| compound | space group | system | theory | result |
|---|---|---|---|---|
| α-tungsten | - | -3% biaxial strain in the (001) plane, other dimensions held | r2SCAN | basal-plane ρλ 7.707 10⁻¹⁶ Ω m²; ρλ product along [001] 7.976 10⁻¹⁶ Ω m²; strain energy 70.94 meV per atom; direction-averaged in-plane stress σip (positive for tension) -25.98 GPa |
| hcp cadmium | - | - | PBE | basal-plane ρλ 12.51 10⁻¹⁶ Ω m²; ρλ product along [001] 11.24 10⁻¹⁶ Ω m² |
| alpha-titanium | - | +1.6% biaxial strain in the (0001) plane | AM05 | basal-plane ρλ 11.83 10⁻¹⁶ Ω m²; ρλ product along [001] 10.55 10⁻¹⁶ Ω m²; strain energy 4.942 meV per atom; direction-averaged in-plane stress σip (positive for tension) 3.107 GPa |
| NiCuRu₂ | P3m1 | - | r2SCAN | basal-plane ρλ 6.732 10⁻¹⁶ Ω m²; ρλ product along [001] 8.741 10⁻¹⁶ Ω m² |
| NiAs-type SnCu | P63/mmc | - | r2SCAN | basal-plane ρλ 8.614 10⁻¹⁶ Ω m²; ρλ product along [001] 10.17 10⁻¹⁶ Ω m² |
| Ru₃NbTi₂ | P4/mmm | - | PBEsol | basal-plane ρλ 11.30 10⁻¹⁶ Ω m²; ρλ product along [001] 25.21 10⁻¹⁶ Ω m²; polycrystalline Poisson's ratio ν (Hill average) 0.318; isotropic aggregate VP 6.338 km/s; transverse wave speed cT in a polycrystalline solid 3.274 km/s; Debye temperature (elastic) 447.0 K |
| AuGa2 | Fm-3m | -2.4% uniaxial strain along [001] | PBEsol | basal-plane ρλ 10.00 10⁻¹⁶ Ω m²; ρλ product along [001] 11.11 10⁻¹⁶ Ω m²; strain energy 0.720 meV per atom; applied uniaxial stress (σ > 0 for tension) -0.816 GPa |
| NbZr₂CN₂ | P3m1 | - | PBEsol | basal-plane ρλ 8.916 10⁻¹⁶ Ω m²; ρλ product along [001] 10.79 10⁻¹⁶ Ω m²; polycrystalline Poisson's ratio ν (Hill average) 0.239; isotropic aggregate VP 8.247 km/s; transverse wave speed cT in a polycrystalline solid 4.832 km/s; Debye temperature (elastic) 704.9 K |
| hcp scandium | P6₃/mmc | - | PBEsol | basal-plane ρλ 13.58 10⁻¹⁶ Ω m²; ρλ product along [001] 4.995 10⁻¹⁶ Ω m² |
| MoHfC | P3m1 | - | r2SCAN | basal-plane ρλ 29.40 10⁻¹⁶ Ω m²; ρλ product along [001] 38.65 10⁻¹⁶ Ω m² |
| beta-tin | - | at 1 GPa | LDA | basal-plane ρλ 7.746 10⁻¹⁶ Ω m²; ρλ product along [001] 9.138 10⁻¹⁶ Ω m² |
| LiTi₂ | I4/mmm | - | PBE | basal-plane ρλ 16.70 10⁻¹⁶ Ω m²; ρλ product along [001] 13.01 10⁻¹⁶ Ω m² |
| B2 cobalt aluminide | - | +2.25% biaxial strain in the (111) plane, other dimensions held | BLYP | basal-plane ρλ 16.92 10⁻¹⁶ Ω m²; ρλ product along [001] 17.41 10⁻¹⁶ Ω m²; strain energy 14.04 meV per atom; direction-averaged in-plane stress σip (positive for tension) 8.033 GPa |
| Ru₃WTi₂ | P4/mmm | - | PBEsol | basal-plane ρλ 9.298 10⁻¹⁶ Ω m²; ρλ product along [001] 11.32 10⁻¹⁶ Ω m²; polycrystalline Poisson's ratio ν (Hill average) 0.312; isotropic aggregate VP 6.065 km/s; transverse wave speed cT in a polycrystalline solid 3.173 km/s; Debye temperature (elastic) 435.9 K |
| L12 scandium trialuminide | - | +2.4% biaxial strain in the (111) plane, other dimensions held | r2SCAN | basal-plane ρλ 13.44 10⁻¹⁶ Ω m²; ρλ product along [001] 13.61 10⁻¹⁶ Ω m²; strain energy 13.58 meV per atom; direction-averaged in-plane stress σip (positive for tension) 5.043 GPa |
| MoTiC | R3m | on the lattice of TiTaC | r2SCAN | basal-plane ρλ 17.04 10⁻¹⁶ Ω m²; ρλ product along [001] 13.11 10⁻¹⁶ Ω m² |
| NiAgCu2 | I4/mmm | - | r2SCAN | basal-plane ρλ 10.32 10⁻¹⁶ Ω m²; ρλ product along [001] 7.983 10⁻¹⁶ Ω m²; polycrystalline Poisson's ratio ν (Hill average) 0.361; isotropic aggregate VP 4.781 km/s; transverse wave speed cT in a polycrystalline solid 2.230 km/s; Debye temperature (elastic) 321.4 K |
| NbTiC₂ | P4/mmm | - | LDA | basal-plane ρλ 9.650 10⁻¹⁶ Ω m²; ρλ product along [001] 9.305 10⁻¹⁶ Ω m² |
| CuPd₂Sb | P3m1 | - | PBEsol | basal-plane ρλ 10.19 10⁻¹⁶ Ω m²; ρλ product along [001] 19.00 10⁻¹⁶ Ω m² |
| Al₂AgTi | P3m1 | - | LDA | basal-plane ρλ 9.774 10⁻¹⁶ Ω m²; ρλ product along [001] 13.96 10⁻¹⁶ Ω m² |
| CdSi₂ | P-3m1 | - | PBEsol | basal-plane ρλ 13.73 10⁻¹⁶ Ω m²; ρλ product along [001] 12.92 10⁻¹⁶ Ω m² |
| YB2 | P6/mmm | on the lattice of LuB2 | r2SCAN | basal-plane ρλ 10.71 10⁻¹⁶ Ω m²; ρλ product along [001] 15.35 10⁻¹⁶ Ω m² |
| Ga₂PSb | R-3m | on the lattice of In2PSb | PBEsol | basal-plane ρλ 9.817 10⁻¹⁶ Ω m²; ρλ product along [001] 12.01 10⁻¹⁶ Ω m² |
| tetragonal lanthanum dicarbide | I4/mmm | - | PBEsol | basal-plane ρλ 14.13 10⁻¹⁶ Ω m²; ρλ product along [001] 9.428 10⁻¹⁶ Ω m² |